In2AlPSb2 (P3m1), neutral Al-on-In antisite (site 4 of 4), 48-atom cell, from the pure elements by PET-OMat-S (machine-learned potential) => formation energy -0.4 eV
vanadium sulfide (V2S) (P4/nmm, no. 129), neutral S-site vacancy (v_{S}), vanadium-rich, 24 atoms/cell by mBEEF (remark: doubtful: it includes the strain energy of another functional's geometry) => formation energy 0.5 eV
La5Ru2Zn (Fmmm), neutral Ru vacancy, 32-atom cell, from the pure elements by GGA-PBEsol (remark: doubtful: it relaxed to a cell whose proportions differ from the given one's by over 8%) => formation energy 1.1 eV
NaSr2Ta3O9 (P-3m1), neutral O vacancy (5-fold site), 30-atom cell, from the pure elements by r2SCAN+D3(BJ) => formation energy 7.0 eV
Ru-In compound RuIn2 (P4/mmm, no. 123), neutral In self-interstitial (In_{i}), indium-rich, 24 atoms/cell by SCAN+rVV10 (remark: doubtful: it includes the strain energy of another functional's geometry) => formation energy 1.7 eV
Ca2SnGeTe4 (P2/m, no. 10), neutral Te-on-Ge antisite (TeGe), pure-element reservoirs, 32-atom supercell by r2SCAN+rVV10 => formation energy 1.5 eV
CaZr3N4 (P63/mmc), neutral Ca vacancy, 48-atom cell, from the pure elements by GGA-PBEsol => formation energy 2.9 eV
PtBr2I2 (P-1), neutral I vacancy (site 1 of 2), 30-atom cell, from the pure elements by DFT-LDA (remark: doubtful: it includes the strain energy of another functional's geometry) => formation energy 2.5 eV
strontium calcium molybdenum oxide (SrCaMo2O8) (I-4m2, no. 119), neutral O-site vacancy (VO) (site 2 of 2), pure-element reservoirs, 36-atom supercell by r²SCAN => formation energy 5.2 eV
magnesium ruthenium cobalt antimonide (Mg2RuCoSb2) (C2/c, no. 15), neutral Mg-on-Co antisite (MgCo), pure-element reservoirs, 24-atom supercell by PET-OMat-S (machine-learned potential) => formation energy 0.6 eV
Y-Pt-Cu compound YPt2Cu2 (I4/mmm, no. 139), neutral Pt-on-Cu antisite (PtCu), pure-element reservoirs, 25-atom supercell by HSE (remark: doubtful: it includes the strain energy of another functional's geometry) => formation energy -0.3 eV
cubic inverse perovskite Ba3SnN, neutral Sn self-interstitial (Sn_{i}), pure-element reservoirs, 40-atom supercell by PET-OMat-S (machine-learned potential) => formation energy 0.1 eV
ScTiP (P4/nmm), neutral N interstitial, 48-atom cell, from the pure elements by HSE (remark: doubtful: it includes the strain energy of another functional's geometry) => formation energy -1.8 eV
Mg-Tl compound Mg2Tl (P31m, no. 157), neutral Tl-site vacancy (VTl) (site 2 of 2), magnesium-rich, 54 atoms/cell by GGA-PBEsol (remark: doubtful) => formation energy 0.8 eV
perovskite SrFeO3, neutral Fe-site vacancy (VFe), pure-element reservoirs, 35-atom supercell by GGA-PBEsol => formation energy 4.7 eV
Cr-Au-Ag compound CrAu12Ag3 (P4/mmm, no. 123), neutral Ag-site vacancy (VAg) (site 2 of 2), pure-element reservoirs, 32-atom supercell by PET-OMat-S (machine-learned potential) => formation energy 0.6 eV
calcium iridium silver carbide (Ca2IrAgC) (P4/mmm, no. 123), neutral Xe interstitial (Xe_{i}), pure-element reservoirs, 30-atom supercell by r²SCAN => formation energy 4.7 eV
potassium aluminum oxide (K3AlO3) (C2/m, no. 12), neutral O-site vacancy (VO) (3-fold site), pure-element reservoirs, 28-atom supercell by SevenNet-0 (machine-learned potential) => formation energy 5.8 eV
gallium aluminum phosphide (Ga2AlP3) (Cm, no. 8), neutral Al-site vacancy (VAl) (site 1 of 2), pure-element reservoirs, 36-atom supercell by r²SCAN => formation energy 5.3 eV
W3MoGe4Si4 (P4mm, no. 99), neutral Ge-site vacancy (VGe) (next to 1 Ge, 4 Si and 5 W), pure-element reservoirs, 48-atom supercell by GGA-PBEsol => formation energy 2.0 eV
lead zirconium titanium oxide (Pb2ZrTiO6) (Cm, no. 8), neutral Zr-site vacancy (VZr), pure-element reservoirs, 40-atom supercell by r²SCAN => formation energy 14.6 eV
hafnium tantalum selenide (Hf3TaSe8) (P-3m1, no. 164), neutral Se-site vacancy (VSe) (site 3 of 4), pure-element reservoirs, 36-atom supercell by MACE-MPA-0 (machine-learned potential) (remark: doubtful: it includes the strain energy of another functional's geometry) => formation energy 2.8 eV
Ba-Ag-Zn compound BaAgZn2 (R-3m, no. 166), neutral Zn-on-Ag antisite (ZnAg), pure-element reservoirs, 32-atom supercell by BEEF-vdW (remark: doubtful: it includes the strain energy of another functional's geometry) => formation energy -0.1 eV
Sn5Ge9Si2 (Cm), neutral Ge vacancy (site 7 of 9), 48-atom cell, from the pure elements by GGA-PBEsol => formation energy 2.3 eV